Calculated properties

According to DFT-r2SCAN, a Ga atom (neighbours O at 1.91, 1.94, 1.94, 2.00 and 2.08 Å; nearest metal Ga at 2.84 Å; 5.34 Å from the defect) at interstitial H (charge 0; as a hydroxyl; nearest metals Ga at 2.2 Å, Ga at 2.6 Å, Ga at 2.7 Å, Ga at 2.7 Å and Ga at 2.7 Å) in am-Ga<sub>2</sub>O<sub>3</sub> (remark: not checked against measurements; a learned potential made the glass; this method's Ga and In couplings were 30 to 70% too small in two measured radicals; the isotropic part lacks core polarization; this form is never the stable one in HSE06) has an isotropic ⁶⁹Ga hyperfine coupling of 92.9 MHz, a principal ⁶⁹Ga hyperfine value (smallest in size) of 90.3 MHz, a principal ⁶⁹Ga hyperfine value (middle in size) of 90.8 MHz and a principal ⁶⁹Ga hyperfine value (largest in size) of 97.7 MHz.
At the HSE06 on r2SCAN geometries level, a Ga atom (neighbours O at 1.85, 1.86, 1.91 and 1.96 Å; nearest metal Ga at 2.78 Å; 1.59 Å from the defect) at an O vacancy (charge +1; the missing O was bonded to 2 Ga and 1 Zn; nearest metals Ga at 1.6 Å, Ga at 1.7 Å, Zn at 2.2 Å, Ga at 2.9 Å and Ga at 3.2 Å) in a-GaZnO (Ga:Zn = 5:1) (remark: not checked against measurements; a learned potential made the glass; this method's Ga and In couplings were 30 to 70% too small in two measured radicals; the isotropic part lacks core polarization; this form is never the stable one in HSE06) shows an isotropic ⁶⁹Ga hyperfine coupling of 857 MHz, a principal ⁶⁹Ga hyperfine value (smallest in size) of 821 MHz, a principal ⁶⁹Ga hyperfine value (middle in size) of 824 MHz and a principal ⁶⁹Ga hyperfine value (largest in size) of 925 MHz.
According to LAK on r2SCAN geometries, a Ga atom (neighbours O at 1.84, 1.87, 1.88 and 1.94 Å; nearest metal Zn at 3.05 Å; 3.89 Å from the defect) at an O vacancy (charge +1; the missing O was bonded to 2 Ga and 1 Zn; nearest metals Ga at 1.8 Å, Ga at 1.8 Å, Zn at 2.1 Å, Zn at 2.9 Å and Zn at 3.6 Å) in low-density a-InGaZnO<sub>4</sub> (ρ = 5.24 g/cm³) (remark: not checked against measurements; a learned potential made the glass; the structure isn't a minimum in HSE06; the isotropic part lacks core polarization; this form is never the stable one in HSE06) has an isotropic ⁶⁹Ga hyperfine coupling of 81.4 MHz, a principal ⁶⁹Ga hyperfine value (smallest in size) of 77.8 MHz, a principal ⁶⁹Ga hyperfine value (middle in size) of 78.1 MHz and a principal ⁶⁹Ga hyperfine value (largest in size) of 88.2 MHz.
At the LAK on r2SCAN geometries level, a Ga atom (neighbours O at 1.82, 1.83 and 1.88 Å; nearest metal Ga at 3.03 Å; 1.87 Å from the defect) with the most spin in its sphere at an O vacancy (charge +1; the missing O was bonded to 2 In and 1 Ga; nearest metals Ga at 1.9 Å, In at 2.1 Å, In at 2.4 Å, Ga at 3.0 Å and Ga at 3.4 Å) in a-InGaO (In:Ga = 1:2) (remark: not checked against measurements; a learned potential made the glass; the isotropic part lacks core polarization; this form is never the stable one in HSE06) shows an isotropic ⁶⁹Ga hyperfine coupling of 977 MHz, a principal ⁶⁹Ga hyperfine value (smallest in size) of 922 MHz, a principal ⁶⁹Ga hyperfine value (middle in size) of 927 MHz and a principal ⁶⁹Ga hyperfine value (largest in size) of 1082 MHz.
According to DFT-r2SCAN, a Ga atom (neighbours O at 1.79, 1.86, 1.89 and 1.90 Å; nearest metal Ga at 2.96 Å; 5.03 Å from the defect) at an O vacancy (charge +1; the missing O was bonded to 1 Ga and 2 Zn; nearest metals Zn at 1.6 Å, Zn at 2.0 Å, Ga at 2.8 Å, Ga at 3.2 Å and Ga at 3.4 Å) in amorphous Ga-Zn oxide (Ga:Zn = 1:1) (remark: not checked against measurements; a learned potential made the glass; this method's Ga and In couplings were 30 to 70% too small in two measured radicals; the isotropic part lacks core polarization; this form is never the stable one in HSE06) has an isotropic ⁶⁹Ga hyperfine coupling of 47.2 MHz, a principal ⁶⁹Ga hyperfine value (smallest in size) of 45.6 MHz, a principal ⁶⁹Ga hyperfine value (middle in size) of 45.7 MHz and a principal ⁶⁹Ga hyperfine value (largest in size) of 50.3 MHz.
At the LAK on r2SCAN geometries level, a Ga atom (neighbours O at 1.77, 1.79 and 1.82 Å; nearest metal Ga at 3.04 Å; 2.17 Å from the defect) at an O vacancy (charge +1; the missing O was bonded to 2 Ga and 1 Zn; nearest metals Ga at 1.9 Å, Zn at 2.0 Å, Ga at 2.2 Å, Ga at 3.7 Å and Zn at 3.9 Å) in a-InGaZnO (In:Ga:Zn = 1:3:2) (remark: not checked against measurements; a learned potential made the glass; the isotropic part lacks core polarization; this form is never the stable one in HSE06) shows an isotropic ⁶⁹Ga hyperfine coupling of 77.0 MHz, a principal ⁶⁹Ga hyperfine value (smallest in size) of 63.0 MHz, a principal ⁶⁹Ga hyperfine value (middle in size) of 65.0 MHz and a principal ⁶⁹Ga hyperfine value (largest in size) of 105 MHz.
At the LAK on r2SCAN geometries level, a Ga atom (neighbours O at 1.81, 1.83 and 1.90 Å; nearest metal Ga at 3.06 Å; 2.05 Å from the defect) with the most spin in its sphere at an O vacancy holding one H (charge 0; as H on metal; the missing O was bonded to 3 Ga; nearest metals Ga at 1.6 Å, Ga at 2.1 Å, Ga at 2.1 Å, Zn at 3.4 Å and Ga at 3.5 Å) in amorphous Ga-Zn oxide (Ga:Zn = 2:1) (remark: not checked against measurements; a learned potential made the glass; the isotropic part lacks core polarization; this form is never the stable one in HSE06) shows an isotropic ⁶⁹Ga hyperfine coupling of 1085 MHz, a principal ⁶⁹Ga hyperfine value (smallest in size) of 1029 MHz, a principal ⁶⁹Ga hyperfine value (middle in size) of 1031 MHz and a principal ⁶⁹Ga hyperfine value (largest in size) of 1196 MHz.
At the LAK on r2SCAN geometries level, a Ga atom (neighbours O at 1.82, 1.83, 1.84 and 1.88 Å; nearest metal Ga at 3.03 Å; 3.05 Å from the defect) at interstitial H (charge 0; as H on metal; nearest metals Ga at 2.1 Å, Ga at 2.1 Å, Ga at 2.6 Å, Ga at 3.0 Å and Ga at 3.1 Å) in amorphous In-Ga oxide (In:Ga = 1:5) (remark: a learned potential made the glass; the isotropic part lacks core polarization; this form is never the stable one in HSE06) shows an isotropic ⁶⁹Ga hyperfine coupling of -23.6 MHz, a principal ⁶⁹Ga hyperfine value (smallest in size) of -22.1 MHz, a principal ⁶⁹Ga hyperfine value (middle in size) of -24.1 MHz and a principal ⁶⁹Ga hyperfine value (largest in size) of -24.6 MHz.